Computed values

[PBEsol] monoclinic W2Cr (C2/m, monoclinic) (remark: without LO-TO splitting): highest optical phonon frequency at Γ = 280 cm-1
[AM05] rhombohedral MnNb3Ta2 (R-3m, rhombohedral): density of states N(E) averaged over approximately EF ± 0.2 eV = 0.545 states/eV per atom